First-principles data

We ran r2SCAN meta-GGA on the neutral Li interstitial in MnB2TiO6 (R-3) (40 atoms/cell) and found that its net spin moment of the cell is 21 μB and its largest spin moment on one atom is 4.386 μB.

When a vanadium dopant on a Ta site in TiTaSn4 (I4/mcm) (1 out of 4) is calculated with mBEEF (remark: doubtful: it includes the strain energy of another functional's geometry), the substitution energy is -0.17 eV.

We ran DFT (PBEsol) on TiNbCAs (P-3m1) and found that its density of states within about 0.2 eV of the Fermi level is 0.236 states/eV per atom, its shear modulus (Hill average) is 137.7 GPa, its Young's modulus (Hill average) is 337.1 GPa, its elastic constant C11 is 349.0 GPa, its elastic constant C12 is 108.6 GPa and its elastic constant C13 is 141.2 GPa.

We ran HSE06+D3 on a freestanding sheet of BiSeBr (bismuth selenide bromide) (P6_3mc) (2-layer) and found that its cleavage energy is 0.19 J/m².